First-principles data

CH3CHO adsorbed on Cu(111)
functional: r2SCAN+rVV10//rev-vdW-DF2
remark: the same calculation in rev-vdW-DF2 missed its lab check
adsorption energy, with more negative values meaning stronger binding: -0.53 eV
E_f [CH₄(g)/H₂O(g)/H₂(g) reference]: 2.34 eV

CH₃CHCH₂ adsorbed on the Hf/N-terminated HfN(100) surface
functional: RPBE//rev-vdW-DF2
remark: the same calculation in rev-vdW-DF2 missed its lab check; the program warned about an electronic state
adsorption energy, with more negative values meaning stronger binding: -0.23 eV
reaction energy of formation from gaseous CH₄ and gaseous H₂: 2.80 eV

Ru(MeCp)2 adsorbed on Ru(0001)
functional: optB88-vdW//rev-vdW-DF2
remark: the same calculation in rev-vdW-DF2 missed its lab check
adsorption energy, with more negative values meaning stronger binding: -1.27 eV
E_f [reference phases: Ru(s), CH₄(g), H₂(g)]: 11.61 eV

SiH2(NEt2)2 adsorbed on Si(111), with one CH3 on each top Si atom, coverage 0.65 per nm², intact
functional: r2SCAN+rVV10
remark: not checked against measurements
E_ad (negative values indicate attraction to the surface): -0.55 eV

cyclo-C(CH₂CH₃)CH₂CH₂CH₂CH adsorbed on Rh(111)
functional: RPBE//rev-vdW-DF2
remark: the same calculation in rev-vdW-DF2 missed its lab check
adsorption energy, with more negative values meaning stronger binding: 0.39 eV
reaction energy of formation from gaseous CH₄ and gaseous H₂: 7.18 eV

W(NtBu)2(NMe2)2 adsorbed on bare Co(0001), coverage 0.68 per nm², intact
functional: rev-vdW-DF2
remark: the same calculation in r2SCAN+rVV10 missed its lab check
E_ad (negative values indicate attraction to the surface): -2.11 eV

H2S adsorbed on hydroxylated anatase TiO2(001), with 4.7 terminal OH per nm², coverage 0.78 per nm², intact
functional: RPA@PBEsol//r2SCAN+rVV10
remark: not checked against measurements; the real surface's reconstruction is left out
E_ad (negative values indicate attraction to the surface): -0.34 eV

MoOCl4 adsorbed on dried amorphous SiO2, with strained, exposed Si and 1.4 free OH per nm², coverage 0.69 per nm², intact
functional: CCSD(T)-corrected RPA+rSE//r2SCAN+rVV10
remark: not checked against measurements; one small patch, and a learned potential made the glass; the surface is metastable, as it has a lower form; at best metastable, as a reacted form is lower in r2SCAN+rVV10
E_ad (negative values indicate attraction to the surface): -0.82 eV

Pt(MeCp)Me3 adsorbed on hydroxylated rutile SnO2(110), with 4.7 terminal OH and 4.7 bridging OH per nm², coverage 0.78 per nm², intact
functional: r2SCAN+rVV10
remark: not checked against measurements; the gap nearly closes, so it's sensitive to the cell and method; depends on the slab's thickness
E_ad (negative values indicate attraction to the surface): -0.70 eV

iPrOH adsorbed on bare monoclinic HfO2(-111), coverage 0.76 per nm², intact
functional: r2SCAN+rVV10
E_ad (negative values indicate attraction to the surface): -1.67 eV

CHF₃ on a (2×2)-O overlayer at fcc hollows on Ir(111), θ_O = 1/4 ML, coverage 0.98 per nm², intact
functional: r2SCAN+rVV10
remark: not checked against measurements
E_ad (negative values indicate attraction to the surface): -0.35 eV

SiH2(NEt2)2 adsorbed on β-Si3N4(0001) with 6.0 OH and 6.0 NH per nm², coverage 0.67 per nm², intact
functional: r2SCAN+rVV10
remark: not checked against measurements; the surface is metastable, as it has a lower form
E_ad (negative values indicate attraction to the surface): -0.89 eV

cyclo-C(CH₂CH₃)CH₂CH₂CH₂CH₂CH adsorbed on Mo(110)
functional: optB88-vdW//rev-vdW-DF2
remark: the same calculation in rev-vdW-DF2 missed its lab check
adsorption energy, with more negative values meaning stronger binding: -1.52 eV
reaction energy of formation from gaseous CH₄ and gaseous H₂: 4.80 eV

AlMe2Cl adsorbed on a free monolayer of MoS2, coverage 0.72 per nm², intact
functional: ωB97M-V//r2SCAN+rVV10
remark: not checked against measurements; counts from the monomer, though the vapour can be largely dimers
E_ad (negative values indicate attraction to the surface): -0.64 eV

NH₃ adsorbed on a bare NiO(100) slab, coverage 0.73 per nm², intact
functional: RPBE-D3//r2SCAN+rVV10
remark: not checked against measurements; no Hubbard U
E_ad (negative values indicate attraction to the surface): -0.91 eV

nickel acetylacetonate Ni(acac)2 on hydroxylated α-Al₂O₃(0001) with 15.3 bridging OH per nm², coverage 0.73 per nm², intact
functional: r2SCAN+rVV10
remark: not checked against measurements
E_ad (negative values indicate attraction to the surface): -1.69 eV